cubic Y₂O₃, H interstitial defect next to Y-site Ca, charge 0, C1 symmetry, atom: the defect's H, with 1 O, 2 Y and 1 Ca as neighbours | r2SCAN meta-GGA | H···O distance to the nearest acceptor that the O–H bond points toward 2 Å | O···O distance to the nearest acceptor that the O–H bond points toward 2.81 Å | angle at H between the donor O and the nearest acceptor (O) that the O-H group faces 137 deg
antiferrodistortive SrTiO₃, H interstitial defect next to Ti-site Al, charge 0, C1 but nearly Cs symmetry, atom: the defect's H, with 1 O, 1 Ti and 2 Sr as neighbours | r2SCAN meta-GGA (remark: the perfect host has unstable modes in r2SCAN) | H···O distance to the nearest acceptor that the O–H bond points toward 1.93 Å | O···O distance to the nearest acceptor that the O–H bond points toward 2.7 Å | angle at H between the donor O and the nearest acceptor (O) that the O-H group faces 135 deg
ferroelectric orthorhombic HfO₂, H interstitial defect next to Hf-site Y, charge +1, C1 symmetry, atom: the defect's H, with 1 O and 2 Hf as neighbours | r2SCAN meta-GGA | H···O distance to the nearest acceptor that the O–H bond points toward 1.98 Å | O···O distance to the nearest acceptor that the O–H bond points toward 2.67 Å | angle at H between the donor O and the nearest acceptor (O) that the O-H group faces 125 deg
rhombohedral LaAlO₃ (space group R-3c, #167), H interstitial defect next to O-site N, charge 0, C1 symmetry | PBEsol at r²SCAN's lattice | d(H···O) from the defect H to the closest acceptor it faces 1.998 Å | bond length r(N–H) in the defect centre 1.024 Å